Computed values

DFT (r2SCAN) predicts that Ca substituting for Ba in Ba2IrO4 [I4/mmm] (1 in 10) has a substitution energy E_sub of 0.23 eV.
B1WC gives Cd2S2SeZn [#8] a computed maximum gap around the Fermi energy of 1.768 eV and a computed HOMO-LUMO energy gap ΔEHL of 1.768 eV.
r²SCAN+D3(BJ) predicts that ClHgI2 [#1] has a computed maximum gap around the Fermi energy of 2.087 eV and a computed HOMO-LUMO energy gap ΔEHL of 2.087 eV.
PBEsol+D3 predicts that the (110) surface of Ga-III [I4/mmm] (14.0 Å film) (remark: doubtful) has a mean density of states in a window of roughly ±0.2 eV centred on EF of 0.438 states/eV per atom.
DFT (r2SCAN) predicts that Ru(Hf)[0] in Ge6Hf4Ru7 [#229] (supercell of 34 atoms) has a mean density of states in a window of roughly ±0.4 eV centred on EF of 0.613 states/eV per atom.
hybrid DFT (HSE06) gives the (110) surface of TaRu5Si4 [P4/mmm] (8.2 Å film) a mean density of states in a window of roughly ±0.2 eV centred on EF of 0.269 states/eV per atom.
DFT (PBEsol) gives the (100) surface plane of PdPt2Ti2 [#127] (film 3.6 angstroms in thickness) a WF of 4.66 eV.
DFT (r2SCAN) predicts that Ca3Cu2Ga9 [#71] has a formation enthalpy of -0.43 eV atom⁻¹.